When an adlayer of WCp on W(110) (1.14 nm² cell) is calculated with optB88-vdW//rev-vdW-DF2 (remark: not checked against measurements), the E_f per adsorbate at 0.9 nm⁻² (average, referenced to W(s), CH₄(g) and H₂(g)) is 4.80 eV, the E_f per adsorbate at 3.5 nm⁻² (average, referenced to W(s), CH₄(g) and H₂(g)) is 4.22 eV and the E_f per adsorbate at 5.3 nm⁻² (average, referenced to W(s), CH₄(g) and H₂(g)) is 5.33 eV.

When an adlayer of acac on Ru(10-15) (1.35 nm² cell, acac: acetylacetonate) is calculated with r²SCAN+rVV10//rev-vdW-DF2 (remark: not checked against measurements), the mean formation energy per adsorbate at 0.7 per nm², referenced to CH₄(g), H₂O(g) and H₂(g) is 3.26 eV, the mean formation energy per adsorbate at 1.5 per nm², referenced to CH₄(g), H₂O(g) and H₂(g) is 3.38 eV, the mean formation energy per adsorbate at 2.2 per nm², referenced to CH₄(g), H₂O(g) and H₂(g) is 3.44 eV, the mean formation energy per adsorbate at 3.0 per nm², referenced to CH₄(g), H₂O(g) and H₂(g) is 3.84 eV and the mean formation energy per adsorbate at 4.4 per nm², referenced to CH₄(g), H₂O(g) and H₂(g) is 4.59 eV.

We ran r²SCAN+rVV10//rev-vdW-DF2 on an overlayer of SiF on Si-terminated C54-phase TiSi₂(111) (1.36 nm² cell) (remark: not checked against measurements; the surface itself rearranges) and found that its mean formation energy per adsorbate at 11.7 per nm², referenced to HF(g), SiH₄(g) and H₂(g) is -1.29 eV.

When an adlayer of atomic Mo on Mo(110) (1.12 nm² cell) is calculated with optB88-vdW//rev-vdW-DF2 (remark: not checked against measurements), the mean energy of formation per adsorbate from Mo(s) at 0.9 per nm² is 1.03 eV and the mean energy of formation per adsorbate from Mo(s) at 14.3 per nm² is -0.01 eV.

We ran optB88-vdW//rev-vdW-DF2 on CH-covered Al/Rh-terminated RhAl(110) (1.01 nm² cell) (remark: not checked against measurements) and found that its mean formation energy per adsorbate at 1.0 per nm², against CH₄(g) and H₂(g) is 1.74 eV, its mean formation energy per adsorbate at 4.0 per nm², against CH₄(g) and H₂(g) is 1.79 eV, its mean formation energy per adsorbate at 5.9 per nm², against CH₄(g) and H₂(g) is 1.99 eV, its mean formation energy per adsorbate at 7.9 per nm², against CH₄(g) and H₂(g) is 2.05 eV and its mean formation energy per adsorbate at 9.9 per nm², against CH₄(g) and H₂(g) is 2.15 eV.

When an adlayer of SiH3 on Co/Si-terminated CoSi(100) (1.17 nm² cell) is calculated with r²SCAN+rVV10//rev-vdW-DF2 (remark: not checked against measurements; the slab's lower magnetic state isn't used), the mean formation energy per adsorbate at 6.8 per nm², against SiH₄(g) and H₂(g) is -1.01 eV and the mean formation energy per adsorbate at 8.5 per nm², against SiH₄(g) and H₂(g) is -0.63 eV.

When an adlayer of RhCp on Rh(111) (1.57 nm² cell) is calculated with RPBE//rev-vdW-DF2 (remark: not checked against measurements), the E_f per adsorbate at 0.6 nm⁻² (average, referenced to Rh(s), CH₄(g) and H₂(g)) is 6.17 eV, the E_f per adsorbate at 1.9 nm⁻² (average, referenced to Rh(s), CH₄(g) and H₂(g)) is 6.47 eV, the E_f per adsorbate at 2.5 nm⁻² (average, referenced to Rh(s), CH₄(g) and H₂(g)) is 6.47 eV, the E_f per adsorbate at 3.2 nm⁻² (average, referenced to Rh(s), CH₄(g) and H₂(g)) is 6.62 eV, the E_f per adsorbate at 3.8 nm⁻² (average, referenced to Rh(s), CH₄(g) and H₂(g)) is 6.87 eV and the E_f per adsorbate at 4.5 nm⁻² (average, referenced to Rh(s), CH₄(g) and H₂(g)) is 7.01 eV.

We ran optB88-vdW//rev-vdW-DF2 on CH₃O-covered Al/Ir-terminated IrAl(110) (1.02 nm² cell) (remark: not checked against measurements; the surface itself rearranges; at best metastable in rev-vdW-DF2; may be far too high, as forms that rebuild the surface were set aside) and found that its mean formation energy per adsorbate at 12.7 per nm², referenced to CH₄(g), H₂O(g) and H₂(g) is 0.83 eV.

When an adlayer of TaCp on Si-terminated TaSi2(10-12) (2.04 nm² cell) is calculated with RPBE//rev-vdW-DF2 (remark: not checked against measurements; the surface itself rearranges), the E_f per adsorbate at 2.0 nm⁻² (average, referenced to Ta(s), CH₄(g) and H₂(g)) is 5.05 eV, the E_f per adsorbate at 2.5 nm⁻² (average, referenced to Ta(s), CH₄(g) and H₂(g)) is 5.16 eV, the E_f per adsorbate at 2.9 nm⁻² (average, referenced to Ta(s), CH₄(g) and H₂(g)) is 5.44 eV and the E_f per adsorbate at 3.4 nm⁻² (average, referenced to Ta(s), CH₄(g) and H₂(g)) is 5.71 eV.

When an adlayer of atomic N on Si-terminated ZrSi2(021) (axes c < a < b) (0.92 nm² cell) is calculated with rev-vdW-DF2 (remark: not checked against measurements; the surface itself rearranges; lies above a mixture of thinner and denser layers in rev-vdW-DF2), the integral formation energy per adsorbate at 6.6 nm⁻², referred to gaseous N₂ is -1.01 eV, the integral formation energy per adsorbate at 8.7 nm⁻², referred to gaseous N₂ is -0.97 eV, the integral formation energy per adsorbate at 10.9 nm⁻², referred to gaseous N₂ is -1.05 eV and the integral formation energy per adsorbate at 16.4 nm⁻², referred to gaseous N₂ is -1.02 eV.

We ran RPBE//rev-vdW-DF2 on SiH₃-covered Co/Si-terminated CoSi₂(110) (1.21 nm² cell) (remark: not checked against measurements) and found that its mean formation energy per adsorbate at 0.8 per nm², against SiH₄(g) and H₂(g) is -0.58 eV, its mean formation energy per adsorbate at 2.5 per nm², against SiH₄(g) and H₂(g) is -0.59 eV, its mean formation energy per adsorbate at 3.3 per nm², against SiH₄(g) and H₂(g) is -0.57 eV, its mean formation energy per adsorbate at 4.1 per nm², against SiH₄(g) and H₂(g) is -0.54 eV, its mean formation energy per adsorbate at 4.9 per nm², against SiH₄(g) and H₂(g) is -0.52 eV and its mean formation energy per adsorbate at 5.8 per nm², against SiH₄(g) and H₂(g) is -0.33 eV.

We ran rev-vdW-DF2 on an adlayer of NH2 on Al-terminated θ-CuAl2(001) (1.46 nm² cell) (remark: not checked against measurements) and found that its mean formation energy per adsorbate at 0.7 per nm², against NH₃(g) and H₂(g) is -1.25 eV, its mean formation energy per adsorbate at 2.7 per nm², against NH₃(g) and H₂(g) is -1.15 eV and its mean formation energy per adsorbate at 5.5 per nm², against NH₃(g) and H₂(g) is -1.04 eV.

When the hydrogen adatom layer on (110)-oriented tetragonal-phase MoSi₂ with Mo/Si surface termination (1.25 nm² cell) is calculated with r²SCAN+rVV10//rev-vdW-DF2 (remark: not checked against measurements; the surface itself rearranges), the integral formation energy per adsorbate at 16.8 nm⁻², referred to gaseous H₂ is -0.19 eV.

When OH/NbSi₂(101̄2) adlayer system with Si termination (1.53 nm² cell) is calculated with r²SCAN+rVV10//rev-vdW-DF2 (remark: not checked against measurements; the surface itself rearranges), the mean formation energy per adsorbate at 7.8 per nm², against H₂O(g) and H₂(g) is -1.18 eV, the mean formation energy per adsorbate at 9.8 per nm², against H₂O(g) and H₂(g) is -1.19 eV, the mean formation energy per adsorbate at 11.7 per nm², against H₂O(g) and H₂(g) is -1.15 eV and the mean formation energy per adsorbate at 13.7 per nm², against H₂O(g) and H₂(g) is -1.14 eV.

We ran RPBE//rev-vdW-DF2 on NH-covered Hf/N-terminated HfN(100) (1.03 nm² cell) (remark: not checked against measurements; the program warned about an electronic state) and found that its mean formation energy per adsorbate at 1.0 per nm², against NH₃(g) and H₂(g) is 0.00 eV.

We ran r²SCAN+rVV10//rev-vdW-DF2 on a layer of atomically adsorbed Br on the (010) facet of ScSi terminated by scandium and silicon (indexed with c < a < b) (1.16 nm² cell) (remark: not checked against measurements; the surface itself rearranges; at best metastable in rev-vdW-DF2; the program warned about an electronic state) and found that its integral formation energy per adsorbate at 10.3 nm⁻², referred to gaseous Br₂ is -2.12 eV.

We ran r²SCAN+rVV10//rev-vdW-DF2 on an adlayer of OH on Si-terminated IrSi(011) (axes b < a < c) (1.57 nm² cell) (remark: not checked against measurements; the surface itself rearranges) and found that its mean formation energy per adsorbate at 10.2 per nm², against H₂O(g) and H₂(g) is -0.84 eV.

When an N,N'-dimethylacetamidinate (Me-amd) adlayer on Ni/Si-terminated NiSi(111) (1.54 nm² cell, Me-amd: N,N'-dimethylacetamidinate) is calculated with optB88-vdW//rev-vdW-DF2 (remark: not checked against measurements; the surface itself rearranges; a forced packing, past saturation), the mean formation energy per adsorbate at 5.2 per nm², referenced to CH₄(g), NH₃(g) and H₂(g) is 4.40 eV.

When CHC/Al₃Ti(110) adlayer system with Al termination (1.4 nm² cell) is calculated with RPBE//rev-vdW-DF2 (remark: not checked against measurements; the surface itself rearranges; lies above a mixture of thinner and denser layers in rev-vdW-DF2), the mean formation energy per adsorbate at 2.9 per nm², against CH₄(g) and H₂(g) is 3.72 eV.

We ran RPBE//rev-vdW-DF2 on layer of F adatoms on the (110) surface of CoAl with mixed Al-Co termination (0.91 nm² cell) (remark: not checked against measurements; the surface itself rearranges; the program warned about an electronic state) and found that its integral formation energy per adsorbate at 11.0 nm⁻², referred to gaseous F₂ is -3.28 eV.